Calculated properties

We ran r2SCAN+rVV10 on rescaled r2SCAN geometries on I at a vacancy trap on the Ni sublattice of NiSi (space group Pnma) (remark: not checked against measurements; the lowest interstitial has a host atom off its site, which may take a high barrier to reach; the small cell strains the interstitial, raising its energy) and found that its log10 of the vacancies per host atom needed to trap half of the I (100 °C) is -30.9, its log10 of the vacancies per host atom needed to trap half of the I (400 °C) is -17.2 and its log10 of the vacancies per host atom needed to trap half of the I (800 °C) is -10.9.

When I bound to a monovacancy in Mo (space group Im3̄m) is calculated with r2SCAN (remark: not checked against measurements; the small cell strains the interstitial, raising its energy), the log10 of the vacancies per host atom needed to trap half of the I (100 °C) is -141.6, the log10 of the vacancies per host atom needed to trap half of the I (400 °C) is -78.2 and the log10 of the vacancies per host atom needed to trap half of the I (800 °C) is -48.9.